Task: estimate the r²SCAN result for Sc4Ag2PdAl (space group R-3m).
Answer: single-crystal elastic constant C33 170.4 GPa, single-crystal elastic constant C44 34.76 GPa, polycrystalline Poisson's ratio ν (Hill average) 0.330, isotropic aggregate VP 4.993 km s⁻¹, aggregate shear-wave velocity VS 2.515 km s⁻¹ and Debye temperature from elastic wave velocities 312.9 K

Q: What does GGA-PBEsol give for Bi2SnZr6 (space group #189)?
A: The single-crystal elastic constant C33 is 149.9 GPa, the single-crystal elastic constant C44 is 50.80 GPa, the polycrystalline Poisson's ratio ν (Hill average) is 0.327, the isotropic aggregate VP is 4.419 km s⁻¹, the aggregate shear-wave velocity VS is 2.242 km s⁻¹ and the Debye temperature from elastic wave velocities is 263.1 K.

Task: estimate the GGA-PBEsol result for ScCuAl4Ge2 (space group R-3m).
Answer: single-crystal elastic constant C33 159.7 GPa, single-crystal elastic constant C44 60.10 GPa, polycrystalline Poisson's ratio ν (Hill average) 0.241, isotropic aggregate VP 6.218 km s⁻¹, aggregate shear-wave velocity VS 3.635 km s⁻¹ and Debye temperature from elastic wave velocities 461.2 K

Q: What does r²SCAN+D3(BJ) give for PAt3 (space group #148) (fixed AsAt3 cell)?
A: The single-crystal elastic constant C33 is 14.46 GPa, the single-crystal elastic constant C44 is 8.43 GPa and the polycrystalline Poisson's ratio ν (Hill average) is 0.171.

Task: estimate the GGA-PBEsol result for InMgCu2Ag2Sc2 (space group #115) (fixed Sc2Ag2Cu2InGa cell).
Answer: single-crystal elastic constant C33 139.8 GPa, single-crystal elastic constant C44 69.02 GPa, polycrystalline Poisson's ratio ν (Hill average) 0.337, isotropic aggregate VP 4.862 km s⁻¹, aggregate shear-wave velocity VS 2.412 km s⁻¹ and Debye temperature from elastic wave velocities 316.6 K

Q: What does r²SCAN give for Al3ZnCo4 (space group #123)?
A: The single-crystal elastic constant C33 is 322.9 GPa, the single-crystal elastic constant C44 is 159.3 GPa, the polycrystalline Poisson's ratio ν (Hill average) is 0.224, the isotropic aggregate VP is 7.267 km s⁻¹, the aggregate shear-wave velocity VS is 4.333 km s⁻¹ and the Debye temperature from elastic wave velocities is 636.8 K.

Task: estimate the HSE result for NbRb3O8 (space group #121).
Answer: single-crystal elastic constant C33 35.84 GPa, single-crystal elastic constant C44 10.27 GPa, polycrystalline Poisson's ratio ν (Hill average) 0.302, isotropic aggregate VP 3.489 km s⁻¹, aggregate shear-wave velocity VS 1.859 km s⁻¹ and Debye temperature from elastic wave velocities 239.2 K

Task: estimate the GGA-PBEsol result for CsLaS2 (space group P63/mmc).
Answer: single-crystal elastic constant C33 67.00 GPa, single-crystal elastic constant C44 19.63 GPa, polycrystalline Poisson's ratio ν (Hill average) 0.276, isotropic aggregate VP 3.916 km s⁻¹, aggregate shear-wave velocity VS 2.178 km s⁻¹ and Debye temperature from elastic wave velocities 228.9 K

Q: What does rVV10 give for ZrNbHfS6 (space group #146)?
A: The single-crystal elastic constant C33 is 49.15 GPa, the single-crystal elastic constant C44 is 11.64 GPa and the polycrystalline Poisson's ratio ν (Hill average) is 0.237.

Task: estimate the r²SCAN result for Cu3Pd5 (space group #123) (fixed Au5Cu3 cell).
Answer: single-crystal elastic constant C33 106.8 GPa, single-crystal elastic constant C44 52.08 GPa, polycrystalline Poisson's ratio ν (Hill average) 0.331, isotropic aggregate VP 3.719 km s⁻¹, aggregate shear-wave velocity VS 1.867 km s⁻¹ and Debye temperature from elastic wave velocities 251.1 K

Task: estimate the r²SCAN result for NiCs2H5 (space group #123).
Answer: single-crystal elastic constant C33 41.37 GPa, single-crystal elastic constant C44 17.90 GPa, polycrystalline Poisson's ratio ν (Hill average) 0.235, isotropic aggregate VP 3.257 km s⁻¹, aggregate shear-wave velocity VS 1.917 km s⁻¹ and Debye temperature from elastic wave velocities 236.5 K

Task: estimate the GGA-PBEsol result for Al4Pt2Cr (space group #166).
Answer: single-crystal elastic constant C33 293.2 GPa, single-crystal elastic constant C44 74.60 GPa, max. atomic spin moment ms 2.810 Bohr magnetons, polycrystalline Poisson's ratio ν (Hill average) 0.273, isotropic aggregate VP 5.612 km s⁻¹ and aggregate shear-wave velocity VS 3.139 km s⁻¹

Q: What does r²SCAN give for B6P2AsSb3 (space group #156)?
A: The single-crystal elastic constant C33 is 349.0 GPa, the single-crystal elastic constant C44 is 93.12 GPa, the polycrystalline Poisson's ratio ν (Hill average) is 0.152, the HV (empirical estimate) is 17.13 GPa, the isotropic aggregate VP is 7.320 km s⁻¹ and the aggregate shear-wave velocity VS is 4.689 km s⁻¹.

Q: What does GGA-PBEsol give for AuMgCaSi2 (space group #119)?
A: The single-crystal elastic constant C33 is 169.9 GPa, the single-crystal elastic constant C44 is 55.26 GPa, the polycrystalline Poisson's ratio ν (Hill average) is 0.248, the isotropic aggregate VP is 5.114 km s⁻¹, the aggregate shear-wave velocity VS is 2.961 km s⁻¹ and the Debye temperature from elastic wave velocities is 366.4 K.

Q: What does GGA-PBEsol give for Pu3Ge (space group P4mm)?
A: The single-crystal elastic constant C33 is 89.66 GPa, the single-crystal elastic constant C44 is 64.43 GPa, the max. atomic spin moment ms is 4.612 Bohr magnetons, the polycrystalline Poisson's ratio ν (Hill average) is 0.247, the isotropic aggregate VP is 2.750 km s⁻¹ and the aggregate shear-wave velocity VS is 1.595 km s⁻¹.

Task: estimate the PBEsol+D3(BJ) result for PbGaKS4 (space group #82).
Answer: single-crystal elastic constant C33 23.49 GPa, single-crystal elastic constant C44 7.24 GPa, polycrystalline Poisson's ratio ν (Hill average) 0.298, isotropic aggregate VP 2.837 km s⁻¹, aggregate shear-wave velocity VS 1.523 km s⁻¹ and Debye temperature from elastic wave velocities 169.0 K